DFT results

When the Mg-Ga compound MgGa₂ (P6̄2m) is calculated with anisotropic Eliashberg theory in PBEsol, the superconducting critical temperature Tc (anisotropic Migdal–Eliashberg) is 1.2 K.
When Na2CuSb (Cmcm) is calculated with r²SCAN+rVV10, the net spin moment is 0.00 Bohr magnetons per atom.